DFT results

Within r²SCAN+rVV10, rutile TiO2 with 2 Sc_Ti and 1 V_O per 8-f.u. cell (lowest-energy config. found, fully strained (101) epi film on IrO2, SG P1) (remark: not checked against measurements; the film keeps a shear from its dopants' order) is found to have an in-plane film strain due to the basal lattice mismatch (positive if tensile) of -3.52 % and an in-plane epitaxial strain applied through c (positive for tension) of 3.47 %.